## La2Pd2In [P4/mbm]
CHGNet 0.3.0 (machine-learned potential) results
G_VRH: 10.59 GPa
polycrystalline Young's modulus (Hill): 30.18 GPa
C11: 79.18 GPa
C12: 59.55 GPa
C13: 62.42 GPa
C33: 80.35 GPa